formula	system	functional	remark	result
a free-standing (001) film of 6 cation layers cut from polar orthorhombic (Pca21) ZrO2	polar axis c, with 1 H2O taken up on each face and 1 × (H⁺ taken off on the positive face and H⁺ added on the negative face) per 27 Å² cell	LDA on r2SCAN+rVV10 geometries	not checked against measurements; rough, as the bare film leaves this phase	energy change per cell on H₂O uptake, relative to the bare film (negative if favourable) -4.373 eV
substrate-free Hf₀.₅Zr₀.₅O₂ film with a thickness of 6 cation layers, cut parallel to the (001) plane of the polar Pca21 crystal	polar axis c, Hf and Zr in alternate planes, with 1 × (O replaced by NH) on each face per 26 Å² cell, faces named by its polarization as cut	HSE06 on r2SCAN+rVV10 geometries	not checked against measurements; the film left that phase as it relaxed, and what it became depends on the search; rough, as the bare film leaves this phase	formation energy per NH replacing one O of the pristine slab, using NH₃ and producing H₂O (negative if favorable) 0.922 eV
unsupported r-HfO₂(111) film (R3, 5 cation layers)	indexed on a 5.1 × 5.1 × 5.1 Å cell, with 2 H2O taken up on each face per 44 Å² cell, faces named by its polarization as cut	PBEsol on r2SCAN+rVV10 geometries	the same calculation in r2SCAN+rVV10 missed its lab check; the film left that phase as it relaxed, and what it became depends on the search; rough, as the bare film leaves this phase	[E(slab + n H₂O) − E(bare slab) − n E(H₂O)]/n -1.338 eV